Calculated properties

Calculations on a PbF2(111) (Fm-3m)/LuNbO4(010) (C2/c) stack with r²SCAN+rVV10 yield a W_sep of 0.944 J/m^2, a shortest distance across the interface of 2.14 angstrom and an interface dipole barrier of -1.16 eV. With r²SCAN, we obtain for the (211) surface plane of orthorhombic ScRh4Si2 (No. 62) a WF of 4.14 eV. With r²SCAN+rVV10 with HSE06 band edges, we obtain for NaF(100) (Fm-3m) on LiZnN(100) (F-43m) a valence band offset Ev(NaF) − Ev(LiZnN) of -5.31 eV and a conduction band offset Ec(NaF) − Ec(LiZnN) of 1.62 eV. Calculations on a CaF2(111) (Fm-3m)/MgTe(10-10) (P6_3mc) stack with r²SCAN+rVV10 yield a W_sep of 0.495 J/m^2, a shortest distance across the interface of 1.91 angstrom and an interface dipole barrier of -1.46 eV. With r²SCAN+rVV10 with HSE06 band edges, we obtain for NdPt2(100) (Fd-3m) deposited on CaS(100) (Fm-3m) (remark: this method failed a lab check: a barrier's change between two metals on one substrate; 4f levels left out) an n-type Schottky barrier height of 0.928 eV and a p-type Schottky barrier height of 2.47 eV. With r²SCAN+rVV10, we obtain for a Co2MnSi(110) (Fm-3m)/NdOCl(001) (P4/nmm) stack (remark: this method failed a lab check: work of separation) a W_sep of 0.363 J/m^2. With r²SCAN+rVV10, we obtain for an AlN(10-10) (P6_3mc)/Ca4P2O(110) (I4/mmm) stack, lattice match 2 a W_sep of 1.09 J/m^2, a shortest distance across the interface of 1.87 angstrom and an interface dipole barrier of 1.78 eV. Calculations on the MgTe–MgSe1−xTex (x = 0.75) heterointerface on MgSe0.25Te0.75(001) with HSE06 + SOC yield a conduction band offset Ec(MgSe0.25Te0.75) − Ec(MgTe) of -0.304 eV, a valence band offset Ev(MgTe) − Ev(MgSe0.25Te0.75) of 0.127 eV, a theoretical energy gap of MgTe of 3.02 eV and a theoretical energy gap of MgSe0.25Te0.75 of 2.84 eV. With r²SCAN+rVV10, we obtain for P63/mmc MoSe2(0001) on P63/mmc GaSe(0001) a W_sep of 0.260 J/m^2, a shortest distance across the interface of 3.64 angstrom and an interface dipole barrier of 0.0411 eV. With HSE06 + SOC, we obtain for the InAs–In0.375Al0.625P0.375Sb0.625 heterointerface on InP(001) a conduction band offset Ec(In0.375Al0.625P0.375Sb0.625) − Ec(InAs) of 1.10 eV, a valence band offset Ev(InAs) − Ev(In0.375Al0.625P0.375Sb0.625) of -0.161 eV, a theoretical energy gap of InAs of 0.319 eV and a theoretical energy gap of In0.375Al0.625P0.375Sb0.625 of 1.26 eV. Calculations on Fm-3m Rh(110) on Pnnm Zr2Se(100) with r²SCAN+rVV10 yield a W_sep of 3.62 J/m^2, a shortest distance across the interface of 2.30 angstrom and a ΔΦ (Rh relative to Zr2Se) of 0.780 eV. With r²SCAN+rVV10, we obtain for F-43m AlAs(110) on P-4m2 InGaP2(112) [zincblende (110)] a W_sep of 1.94 J/m^2, a shortest distance across the interface of 2.36 angstrom and an interface dipole barrier of -0.0190 eV.